Simulation summary

formula, symmetry, case, functional, remark, result
monoclinic ZrO2, -, defect pair of substitutional Si on the Zr site and interstitial F, r²SCAN, Si_Zr–F_i(+1) can rearrange into a lower defect; the host may rearrange around Si_Zr–F_i(0); Si_Zr–F_i can rearrange into a lower defect; the host may rearrange around Si_Zr–F_i(+1), E(+1/0) - E_VBM -0.43 eV
HfO2, P42/nmc, substitutional Nb on the Hf site, r²SCAN with HSE06 band edges, -, E(0/−1) - E_VBM 4.37 eV; E_CBM - E(0/−1) 2.00 eV
LaTi0.375Ga0.625O3, Pnma, random alloy, r²SCAN+U, -, heat of mixing 6.2 meV atom⁻¹; enthalpic interaction parameter 0.133 eV per shared site; density 6.79 g cm⁻³; excess volume over the linear Vegard interpolation between end members 0.3 %
AgGa0.233In0.767O2, R-3m, randomly mixed alloy, r²SCAN, -, mean nearest-neighbour Ga–O distance 2.02 angstrom; mean nearest-neighbour In–O distance 2.17 angstrom
Bi2AsS2, C2/m, "substitutional P on the S site, Wyckoff 4i, x = 0.47, y = 0, z = 0.76, growth conditions giving the defect its lowest formation energy", r²SCAN+rVV10 with HSE06 band edges, -, formation energy (EF = Eg/2) 0.58 eV
SrRu2Zn2B, P4/mmm, "(001) surface, ending in half a plane of Sr over Zn", r²SCAN, -, direction-averaged surface stress (tensile positive) 0.1 N/m
YZn3N3, P63/mmc, substitutional Mg on the Y site, r²SCAN with HSE06 band edges, -, E(0/−1) - E_VBM 0.03 eV; E_CBM - E(0/−1) 1.82 eV
Ba3WN4, Pbca, "neutral N-site vacancy, Wyckoff 8c, x = 0.07, y = 0.02, z = 0.35, nitrogen-rich", r²SCAN, -, formation energy before relaxation 3.80 eV; change in total magnetic moment 1 μB